DFT results

SiF₃-NHSi(CH₃)₃ cluster model of SiCN at the second transition state of Si–N cleavage by HF(aq) with H₃O⁺(aq), 3 further explicit waters, etchant at 1 mol/L, its parts already together, associative path; at this point: Si-N breaks by B3LYP-D4/C-PCM -> Si-N distance (bond to the leaving group) 3.051 Å, magnitude of the imaginary frequency 200 cm-1
second transition state for cleavage of the Si-N bond in the silicon nitride cluster model Si(NH₂)₃-NH₂ by aqueous OH⁻, 2 further explicit waters, etchant at 1 mol/L, associative path; at this point: H transfer by B3LYP-D4/C-PCM -> Si-N distance (bond to the leaving group) 1.928 Å, magnitude of the imaginary frequency 891 cm-1
third saddle point on the path by which H₃PO₄ cleaves the Si–N bond of the silicon nitride model compound SiF₃-NHSiF₃ in water, 3 further explicit waters, etchant at 1 mol/L, associative path; at this point: H transfer by B3LYP-D4/C-PCM -> Si-N distance (bond to the leaving group) 1.871 Å, magnitude of the imaginary frequency 799 cm-1
first transition state of the Si-N bond-breaking wet-etch reaction between aqueous H₃PO₄ and Si(NH₂)₃-NH₂ (SiN_x cluster model), 4 further explicit waters, etchant at 1 mol/L, associative path; at this point: Si-O forms by B3LYP-D4/C-PCM -> Si-N distance (bond to the leaving group) 1.692 Å, magnitude of the imaginary frequency 49 cm-1, Si-O distance (forming bond) 3.001 Å, angle between the forming bond and the bond to the leaving group 80 degrees
third TS in the aqueous hydrolytic cleavage of the Si-N bond of Si(CH₂SiH₃)(OH)₂-NHSiH₃ (a cluster model of SiCN) with NH₃ as helper, 3 further explicit waters, etchant at 1 mol/L, associative path; at this point: Si-N breaks by B3LYP-D4/C-PCM -> Si-N distance (bond to the leaving group) 2.386 Å, magnitude of the imaginary frequency 111 cm-1
fourth intermediate in the aqueous cleavage of the Si-N bond of SiF3-N(SiH3)2 (a cluster model of silicon nitride) by HF, 6 further explicit waters, etchant at 1 mol/L, associative path; at this point: adduct by B3LYP-D4/C-PCM -> Si-N distance (bond to the leaving group) 2.015 Å, Si-O distance (new bond) 1.751 Å, angle between the new bond and the bond to the leaving group 88 degrees
the third transition state in the aqueous cleavage of the Si-N bond of SiF3-NHSiH3 (a cluster model of silicon nitride) by OH⁻, 4 further explicit waters, etchant at 1 mol/L, associative path; at this point: H transfer by B3LYP-D4/C-PCM -> Si-N distance (bond to the leaving group) 1.998 Å, magnitude of the imaginary frequency 694 cm-1
second transition state in the aqueous cleavage of the Si-N bond of Si(NH2)2-NH in the ring Si(NH2)2NH(SiH2NH)3 (a cluster model of silicon nitride) by OH⁻, 3 further explicit waters, etchant at 1 mol/L, associative path; at this point: Si-N breaks and H transfer by B3LYP-D4/C-PCM -> Si-N distance (bond to the leaving group) 2.007 Å, magnitude of the imaginary frequency 959 cm-1
the fourth transition state in the aqueous cleavage of the Si-N bond of SiF3-NHSi(CH3)3 (a cluster model of SiCN) by water (helped by H3PO4), 3 further explicit waters, etchant at 1 mol/L, associative path; at this point: Si-O breaks and 2 H transfers by B3LYP-D4/C-PCM -> Si-N distance (bond to the leaving group) 1.911 Å, magnitude of the imaginary frequency 555 cm-1
the second transition state in the aqueous cleavage of the Si-N bond of Si(OH)3-NH2 (a cluster model of silicon nitride) by HF2⁻, 4 further explicit waters, etchant at 1 mol/L, associative path; at this point: Si-N breaks by B3LYP-D4/C-PCM -> Si-N distance (bond to the leaving group) 2.393 Å, magnitude of the imaginary frequency 170 cm-1
second transition state in the aqueous cleavage of the Si-N bond of Si(NHSiH₃)(NH₂)₂-NH₂ (a silicon nitride cluster model) by HF with H₃PO₄, 3 further explicit waters, etchant at 1 mol/L, its parts already together, associative path; at this point: Si-F forms and H transfer by B3LYP-D4/C-PCM -> Si-N distance (bond to the leaving group) 1.942 Å, magnitude of the imaginary frequency 188 cm-1, Si-F distance (forming bond) 2.178 Å, angle between the forming bond and the bond to the leaving group 77 degrees
fifth transition state in the aqueous cleavage of the Si-N bond of Si(NHSiH3)(NH2)2-NHSiH3 (a cluster model of silicon nitride) by H2F3⁻, 3 further explicit waters, etchant at 1 mol/L, associative path; at this point: H transfer by B3LYP-D4/C-PCM -> Si-N distance (bond to the leaving group) 1.968 Å, magnitude of the imaginary frequency 989 cm-1